AM05 predicts that Mg2CdZn2S5 (I-4m2) has a conduction-band effective mass of 0.20 m0.
DFT-r2SCAN predicts that vanadium at the Ni position (site 2 of 2) in ScSbNi2O6 (R3) (1 in 8) has a calculated largest energy gap near the Fermi level of 1.684 eV and a calculated HOMO-LUMO energy gap ΔE_HL of 0.731 eV.
B1WC predicts that Te at the Bi position in Cs2AuBi (Cmcm) (1 in 8) (remark: doubtful) has a total magnetic moment per cell of 1 μ_B.
DFT-PBEsol gives the (010) facet of BaZnIn (C2/m) (7.5 Å film) a work function of 3.00 eV.
DFT-r2SCAN gives the neutral Cr vacancy in TiTaCr4 (F-43m) (24-atom cell) a N(E) within ~0.4 eV of E_F of 0.767 states/eV per atom.
DFT-HSE06 predicts that Zn3Cd5Hg2Se2Te8 (Pm) has a calculated band-gap energy of 0.85 eV.
DFT-PBEsol gives a (100) thin film of Mg2Ir3Zn6 (about 9 Å thick (on the ordered crystal's own axes), with Cd for the outermost Mg) a work function of 4.29 eV.
DFT-PBEsol predicts that Mn at the Co position in La5Co2Sn (Fmmm) (1 in 8) has a N(E) within ~0.4 eV of E_F of 1.050 states/eV per atom, a spin polarization around the Fermi energy of -3.70 %, a total magnetic moment per cell of 1.921 μ_B and a largest single-site spin moment (m_max) of 2.367 μ_B.
DFT-PBEsol gives TiTaMnIr (F-43m) an enthalpy of formation of -0.49 eV/atom.
HSE06+D3(BJ) gives a freestanding sheet of Pt3Sn2SeS9 (Cm) (1 layer) (remark: doubtful) an electron affinity of 4.57 eV.
DFT-PBEsol predicts that the (010) facet of TlInF3 (C2/m) (6.5 Å film) has an IP of 5.35 eV.
SevenNet-l3i5 (machine-learned potential) predicts that F at the S position in 1T-titanium disulfide (1 in 18) (remark: doubtful: it includes the strain energy of another functional's geometry) has an energy of substitution of -2.78 eV.